| Crystal | Symmetry | Case | Functional | Remark | Result |
|---|---|---|---|---|---|
| calcium zinc oxide CaZnO2 | P3_121, trigonal | - | r²SCAN | - | calculated bandgap energy 2.9 eV |
| Rh3Cu | P-6m2 | neutral Rh-on-Cu antisite, 36-atom cell, Cu-rich | PET-OMat-S (machine-learned potential) | - | formation energy -0.1 eV |
| Cd2OS(1 1 0) | Cmc2_1, orthorhombic | slab thickness = 7.0 Å | GGA-PBEsol | doubtful: the cells may differ in a second way, such as a distortion that only some of them made, so their differences needn't come from the stated change | E_surf 0.4 J/m2 |
| Ta3Nb4Fe intermetallic | P4/mmm, tetragonal | molybdenum-on-niobium substitution (14-fold site), substitution level 1/16 | GGA-PBEsol | - | cell length a 3.215 Å; cell length c 12.85 Å; mean distance between the dopant and its 14 nearest neighbours 2.911 Å; relative change in mean atomic volume -0.448 % |
| Si2GeSn(1 0 0) | Ama2, orthorhombic | 12.1 Å thick hydrogen-passivated film | r²SCAN | - | z_max − z_min of the non-H nuclei in the slab 10.98 Å; d_min (non-H atoms only) 2.387 Å |
| In3Ga2P4As | I-4m2, tetragonal | tin-on-indium substitution (next to 2 As and 2 P), substitution level 1/9 | r²SCAN | - | cell length a 4.075 Å; cell length c 29.14 Å; mean distance between the dopant and its 4 nearest neighbours 2.607 Å; relative change in mean atomic volume 1.044 % |
| rubidium lithium indium chloride RbLi2InCl6 | R-3, rhombohedral | neutral indium self-interstitial, 30-atom host supercell | r²SCAN+D3(BJ)-ATM | - | total magnetic moment per cell 1 μ_B; maximum local spin moment 0.366 μ_B |
| D019 Ti3In | P6_3/mmc, hexagonal | tin-on-indium substitution, substitution level 1/6 | r²SCAN | - | near-Fermi-level density of states (DOS, window half-width ≈ 0.4 eV) 1.058 states/eV per atom |
| Hf3Ti2In intermetallic | - | (010) slab, film thickness ca. 13 Å, Miller indices {110} in the underlying tetragonal lattice, Al substitution at the outermost Ti positions | HSE | - | work function Φ 4.2 eV |
| titanium phosphide Ti5P3 | P6_3/mcm, hexagonal | neutral titanium vacancy (8-fold site), in the phosphorus-rich limit, using a cell of 32 atoms | LDA | doubtful: it includes the strain energy of another functional's geometry | formation energy 0.1 eV |
| W2RuNi | - | (100) film, about 8 Å thick ({110} on the underlying tetragonal axes), with Ir for the outermost Ni | BLYP | - | near-Fermi-level density of states (DOS, window half-width ≈ 0.2 eV) 1.018 states/eV per atom |
| nickel tin arsenide Ni8SnAs2 | P-1, triclinic | (0 0 1)-oriented surface, slab thickness = 12.0 Å | HSE12s | doubtful: it includes the strain energy of another functional's geometry | E_surf 1.7 J/m2 |
| zirconium sulfide ZrS | P4/nmm, tetragonal | tungsten-on-zirconium substitution, doped with 5% tungsten | vdW-DF3-opt1 | - | near-Fermi-level density of states (DOS, window half-width ≈ 0.4 eV) 0.541 states/eV per atom |
| Mg2Pt2ZnIn intermetallic | P-4m2, tetragonal | - | WC | doubtful: it includes the strain energy of another functional's geometry | formation energy referenced to the F-43m phases of MgPtIn and MgPtZn 22.95 meV/atom |
| lanthanum scandium nickel phosphide LaScNiP2 | P6_3mc, hexagonal | (10-10)-oriented surface, slab thickness = 3.5 Å | r²SCAN | - | ionisation energy 2.7 eV |
| calcium magnesium tantalum nitride CaMgTaN3 | P2_1/m, monoclinic | neutral hydrogen interstitial, 24-atom supercell, referenced to the pure elements | r²SCAN | - | formation energy 0.9 eV |
| AuIn2SnBi intermetallic | P3m1, trigonal | - | SevenNet-l3i5 (machine-learned potential) | without LO-TO splitting | highest-frequency Γ mode without LO–TO splitting 113 cm-1 |
| WMoSSe3 | P2/m, monoclinic | - | rVV10 | - | lowest optical phonon frequency at Γ (imaginary shown as negative) 21.99 cm-1 |
| Fr4SbAs5 | Cm, monoclinic | - | MN12-SX | - | calculated bandgap energy 0.7 eV |
| Hf2PtAu intermetallic | P2_1/m, monoclinic | (1 0 0)-oriented surface, slab thickness = 10.2 Å | BEEF-vdW | doubtful | near-Fermi-level density of states (DOS, window half-width ≈ 0.2 eV) 0.674 states/eV per atom |
| Nb2Ru intermetallic | P-3m1, trigonal | - | r²SCAN | - | calculated bandgap energy 0.0 eV |
| platinum tin phosphide Pt5SnP | P4/mmm, tetragonal | neutral platinum vacancy (11-fold site), 28-atom supercell, referenced to the pure elements | rev-vdW-DF2 | doubtful: it includes the strain energy of another functional's geometry | formation energy 0.4 eV |
| In3AlAs3Sb | Pmm2, orthorhombic | neutral antimony vacancy, 32-atom supercell, referenced to the pure elements | r²SCAN+D4 | - | formation energy 3.3 eV |
| Ba4SbBiO(1 0 0) | I4mm, tetragonal | slab thickness = 10.4 Å | r²SCAN+D4 | - | E_vac − E_CBM 1.7 eV |